## MgPd2In6 in C2/m
DFT (r2SCAN) results
formation energy from the elements: -0.35 eV/atom

## CaZrSiO5 in C2/c
DFT (r2SCAN) results
formation energy from the elements: -3.43 eV/atom

## Na2LiAlH6 in Fm-3m
DFT (r2SCAN) results
formation energy from the elements: -0.30 eV/atom

## Ra3CaSn2O6 in P-3m1
DFT (r2SCAN) results
formation energy from the elements: -2.46 eV/atom